Q: What does r2SCAN meta-GGA give for hexagonal BaRa$_{3}$O$_{4}$ (P$\bar{6}$m2)?
A: The computed VBM–CBM gap is 2.7 eV.

Task: estimate the r2SCAN meta-GGA result for monoclinic Sr$_{2}$GeTcO$_{6}$ (P2$_{1}$/c).
Answer: formation energy -2.4 eV/atom

Task: estimate the r2SCAN meta-GGA result for tetragonal PtCs$_{2}$Cl$_{5}$ (P4/mmm).
Answer: net spin moment 0.0 μ_B/atom

Task: estimate the DFT (PBE) result for rhombohedral InLi$_{2}$IO$_{6}$ (R3).
Answer: calculated density 5.28 g/cm³, signed distance to the hull of all other phases (positive above) 33 meV per atom and cohesive energy E$_{c}$ 3.73 eV/atom

Task: estimate the DFT (PBE) result for tetragonal In$_{2}$TlCs$_{2}$ (I4/mmm).
Answer: calculated density 5.44 g/cm³, signed distance to the hull of all other phases (positive above) 0 meV per atom, cohesive energy E$_{c}$ 1.78 eV/atom and total DOS at the Fermi energy 0.08 per eV per atom

Q: What does DFT (PBE) give for LuIr2 (Fd-3m)?
A: The formation energy is -0.8 eV/atom.

Q: What does an optimally tuned hybrid (PBE-based) give for tetragonal Mg$_{2}$PoTe (I$\bar{4}$2d)?
A: The tuned amount of Fock exchange in the short range is 45.1 % and the WF spread Ω for the orbital used to tune the hybrid is 3.21 Å².

Task: estimate the DFT (PBE) result for tetragonal AlKS$_{2}$ (I$\bar{4}$2d).
Answer: V/N 26 Å³/atom

Task: estimate the r2SCAN meta-GGA result for Ruddlesden–Popper Ti$_{2}$Sr$_{3}$O$_{7}$ (I4/mmm).
Answer: calculated density 5.05 g/cm³, signed distance to the hull of all other phases (positive above) -2 meV per atom and cohesive energy E$_{c}$ 6.27 eV/atom

Q: What does r2SCAN meta-GGA give for CaMn2Al2 (I4/mmm)?
A: The maximum magnetic moment on an individual atom is 3.66 μ_B, the μ$_{0M}$ is 0.00 T, the abs(P(E$_{F}$)) is 0.0 % and the energy change from FM to the most stable non-FM ordering is -223.2 meV per magnetic atom.

Task: estimate the r2SCAN meta-GGA result for CuFeSeS (C222).
Answer: maximum magnetic moment on an individual atom 3.14 μ_B, μ$_{0M}$ 0.00 T and energy change from FM to the most stable non-FM ordering -450 meV per magnetic atom

Q: What does HSE06 hybrid DFT give for orthorhombic Hg$_{3}$IBr$_{5}$ (Cmc2$_{1}$)?
A: The computed VBM–CBM gap is 3.1 eV.